{"compound": "NiFe(11-20) surface", "space_group": "R-3m, No. 166", "system": "3.8 Å thick layer", "method": "r2SCAN", "remark": "doubtful: it includes the strain energy of another functional's geometry", "surface energy σ [J/m^2]": 2.27}
{"compound": "orthorhombic NiSi(001) surface", "space_group": "Pnma, No. 62", "system": "8.5 Å thick layer", "method": "PBE", "surface energy σ [J/m^2]": 1.90}
{"compound": "anatase TiO2", "space_group": "I41/amd", "system": "(110) surface, 6.7 Å film", "measured": "TiO2 (anatase, I41/amd): mean surface energy = 0.7 J/m²", "method": "PBE", "surface energy σ [J/m^2]": 1.20}
{"compound": "TiWGe(10-10) surface", "space_group": "P-62m, No. 189", "system": "6.1 Å thick layer", "method": "r2SCAN", "remark": "doubtful: it includes the strain energy of another functional's geometry", "surface energy σ [J/m^2]": 2.30}
{"compound": "Al3Sn(100) surface", "space_group": "I4/mmm, No. 139", "system": "10.6 Å thick layer", "method": "r2SCAN", "remark": "doubtful: it includes the strain energy of another functional's geometry", "surface energy σ [J/m^2]": 0.58}
{"compound": "PdSeS", "space_group": "P21/c", "system": "(001) surface, 5.7 Å film", "method": "PBE", "remark": "doubtful: it includes the strain energy of another functional's geometry", "surface energy σ [J/m^2]": 0.55}
{"compound": "Au", "space_group": "Im-3m", "system": "(001) surface, 14.9 Å film", "measured": "Au (Fm-3m): mean surface energy = 1.41 J/m² (at melting point, in vacuum, zero creep)", "method": "PET-MAD-S 1.6 (machine-learned potential)", "surface energy σ [J/m^2]": 1.22}
{"compound": "Al2NP", "space_group": "P3m1", "system": "(11-20) surface, 5.2 Å film", "method": "vdW-DF-C09", "remark": "doubtful: it includes the strain energy of another functional's geometry", "surface energy σ [J/m^2]": 1.05}
{"compound": "β-Si3N4(0001) surface", "system": "5.8 Å thick layer", "measured": "Si3N4 (phase not stated): mean surface energy = 1.8 J/m² (powder, clean, not oxidised)", "method": "PBEsol", "surface energy σ [J/m^2]": 2.79}
{"compound": "IrNiGeSi(110) surface", "space_group": "Pmm2, No. 25", "system": "9.1 Å thick layer", "method": "r²SCAN+rVV10", "remark": "doubtful: it includes the strain energy of another functional's geometry", "surface energy σ [J/m^2]": 1.30}
{"compound": "Ge2STe", "space_group": "Cm", "system": "(010) surface, 6.0 Å film", "method": "PBEsol", "remark": "doubtful: it includes the strain energy of another functional's geometry", "surface energy σ [J/m^2]": 0.47}
{"compound": "Li2Ag5(100) surface", "space_group": "C2/m, No. 12", "system": "14.6 Å thick layer", "method": "PET-OMAD-S (machine-learned potential)", "surface energy σ [J/m^2]": 0.98}
{"compound": "CaAgAs(11-20) surface", "space_group": "P63/mmc, No. 194", "system": "4.4 Å thick layer", "method": "PET-MAD-S 1.6 (machine-learned potential)", "surface energy σ [J/m^2]": 0.86}
{"compound": "NbC", "space_group": "P63/mmc", "system": "(10-10) surface, 10.7 Å film", "measured": "NbC (Fm-3m): mean surface energy = 2.35 J/m²", "method": "PBEsol", "surface energy σ [J/m^2]": 2.89}
{"compound": "TiCu2(001) surface", "space_group": "Cmcm, No. 63", "system": "10.9 Å thick layer", "method": "r²SCAN+rVV10", "remark": "doubtful: it includes the strain energy of another functional's geometry", "surface energy σ [J/m^2]": 2.03}
{"compound": "cubic BAs", "space_group": "F-43m", "system": "(110) surface, 16.9 Å film", "method": "PBE", "surface energy σ [J/m^2]": 1.46}
{"compound": "HfNb2CN2", "space_group": "Immm", "system": "(001) surface, 4.7 Å film", "method": "PET-OMat-S (machine-learned potential)", "surface energy σ [J/m^2]": 2.01}
{"compound": "KInTe2", "space_group": "I4/mcm", "system": "(101) surface, 5.7 Å film", "method": "RPBE+D3", "remark": "doubtful: it includes the strain energy of another functional's geometry", "surface energy σ [J/m^2]": 0.28}
{"compound": "B3Sb2As(100) surface", "space_group": "Imm2, No. 44", "system": "5.4 Å thick layer", "method": "r2SCAN", "surface energy σ [J/m^2]": 1.33}
{"compound": "orthorhombic Ti3Sn(001) surface", "system": "7.1 Å thick layer", "method": "PET-OMAD-S (machine-learned potential)", "surface energy σ [J/m^2]": 1.69}
{"compound": "beta-NaS", "space_group": "P63/mmc", "system": "(11-20) surface, 4.5 Å film", "method": "PBE", "remark": "doubtful: it includes the strain energy of another functional's geometry", "surface energy σ [J/m^2]": 0.38}
{"compound": "InGa4AlN6", "space_group": "Cm", "system": "(010) surface, 9.8 Å film", "method": "CHGNet 0.3.0+D3(BJ) (machine-learned potential)", "surface energy σ [J/m^2]": 1.35}
{"compound": "InGaBiI(10-10) surface", "space_group": "P63mc, No. 186", "system": "4.4 Å thick layer", "method": "MACE-MPA-0 (machine-learned potential)", "surface energy σ [J/m^2]": 0.11}
{"compound": "In2GaAs3", "space_group": "P3m1", "system": "(11-20) surface, 6.3 Å film", "method": "PBE+D3(BJ)", "remark": "doubtful: it includes the strain energy of another functional's geometry", "surface energy σ [J/m^2]": 0.69}
{"compound": "AuIn(110) surface", "space_group": "P4/mmm, No. 123", "system": "7.8 Å thick layer", "method": "PBEsol", "surface energy σ [J/m^2]": 0.47}
{"compound": "SnSiO4(100) surface", "space_group": "I-4, No. 82", "system": "8.0 Å thick layer", "method": "PBE", "surface energy σ [J/m^2]": 0.42}
{"compound": "NaBiTe2(11-20) surface", "space_group": "R3m, No. 160", "system": "10.5 Å thick layer", "method": "LDA", "remark": "doubtful: it includes the strain energy of another functional's geometry", "surface energy σ [J/m^2]": 0.08}
{"compound": "TiCoSi(100) surface", "space_group": "Pnma, No. 62", "system": "12.2 Å thick layer", "method": "MACE-MPA-0 (machine-learned potential)", "surface energy σ [J/m^2]": 2.80}
{"compound": "HfMoSi", "space_group": "Pnma", "system": "(001) surface, 16.4 Å film", "method": "PBE", "surface energy σ [J/m^2]": 2.40}
{"compound": "IrCo2Ga3(110) surface", "space_group": "P4/mmm, No. 123", "system": "4.1 Å thick layer", "method": "PBEsol", "surface energy σ [J/m^2]": 1.80}
{"compound": "RuNi3(100) surface", "space_group": "Pmmn, No. 59", "system": "4.1 Å thick layer", "method": "PBEsol", "surface energy σ [J/m^2]": 2.32}
{"compound": "HfTi4N5(001) surface", "space_group": "Immm, No. 71", "system": "15.3 Å thick layer", "method": "PET-MAD-S 1.6 (machine-learned potential)", "surface energy σ [J/m^2]": 3.03}